First-principles data

| Formula | Space group | System | Theory | Remark | Total magnetic moment per atom [μB/atom] | experiment |
|---|---|---|---|---|---|---|
| AgCrSeTe | R3m, no. 160 | - | r²SCAN | - | 0.7 | - |
| cobalt nickel chloride CoNi<sub>2</sub>Cl<sub>6</sub> | - | 2D form | GGA-PBEsol | - | 0.8 | - |
| Ti5NiAs2 | I4/mcm | - | GGA-PBE | - | 0.0 | - |
| barium iron niobate | P4/mmm, no. 123 | spins ferromagnetic | r²SCAN | - | 0.5 | - |
| Na2PtCrF7 | Cc | - | PBE+U | - | 0.5 | - |
| lead calcium vanadium oxide PbCaVO<sub>4</sub> | I4mm, no. 107 | - | GGA-PBE | - | 0.1 | - |
| intermetallic PdNi | R-3m, no. 166 | +2% biaxial strain in the (0001) plane, other dimensions held | r²SCAN | - | 0.6 | - |
| zirconium vanadium nitride ZrVN<sub>2</sub> | P4/mmm, no. 123 | - | AM05 | doubtful | 0.1 | - |
| RhCu | Pm-3m | - | GGA-PBE | - | 0.5 | - |
| lanthanum chromium iron oxide La<sub>2</sub>CrFeO<sub>6</sub> | P2<sub>1</sub>/c, no. 14 | - | r²SCAN | - | 0.8 | - |
| MgCrBO4 | Ccc2 | - | PBE+U | - | 0.0 | - |
| iron nickel iodide FeNiI<sub>4</sub> | C2/m, no. 12 | - | rev-vdW-DF2 | - | 1.0 | - |
| Fe2MnPtB4 | Pm | - | GGA-PBEsol | - | 0.4 | - |
| L10 FeNi | P4/mmm, no. 123 | - | GGA-PBE | - | 1.6 | Fe0.5Ni0.5 (alloy, Fm-3m): saturation moment per atom 1.56 μB (single crystal, 300 K, disordered, volume magnetization) |
| ordered EuSe<sub>0.5</sub>Te<sub>0.5</sub> | R-3m, no. 166 | +1.6% biaxial strain in the (0001) plane | GGA-PBEsol | - | 3.5 | - |
| intermetallic MnPd | Pm-3m, no. 221 | - | GGA-PBE | not the ground state | 2.3 | - |